First-principles data

orthorhombic La<sub>2</sub>LuTaO<sub>7</sub> (Cmmm, orthorhombic) by HSE06 → calculated E<sub>g</sub>^dir 4.441 eV
cubic perovskite CaTiO<sub>3</sub> by PBEsol → density 3.960 g cm⁻³, mean nearest-neighbour distance 2.084 Å, cell length a 3.849 Å, mean Ca-site bond distance (CN = 12) 2.721 Å; vs measured: a = 3.81 Å (perovskite (E2_1), indexed as cubic perovskite type); CaTiO3 (Pnma): density = 4.1 g/cm³ (293 K)
ZnCdO2 (P4/mmm), +3.6% biaxial strain in the (100) plane by r²SCAN → average volume per atom 12 A^3/atom
orthorhombic ZnSnO<sub>3</sub> (Pnma, orthorhombic) by MACE-MPA-0 (machine-learned potential) → average volume per atom 11 A^3/atom
monoclinic NbW<sub>3</sub>Se<sub>4</sub>Te<sub>4</sub> (Pm, monoclinic) by r2SCAN+rVV10 (remark: doubtful) → DOS within ~0.4 eV of E<sub>F</sub> 0.296 states/eV per atom
cubic Sr<sub>2</sub>GaNbO<sub>6</sub> (Fm-3m, cubic) by PBEsol → average volume per atom 12 A^3/atom
SnMgO<sub>2</sub>, isolated sheet, uniaxial Δa/a<sub>0</sub> = -1.5%, with a the shortest lattice vector by PBE → E<sub>strained</sub> − E<sub>unstrained</sub> 0.801 meV per atom, 2D uniaxial stress σ (positive in tension) -0.413 N/m
hexagonal In<sub>3</sub>V<sub>3</sub>N<sub>8</sub> (P-6, hexagonal) by r²SCAN → average volume per atom 15 A^3/atom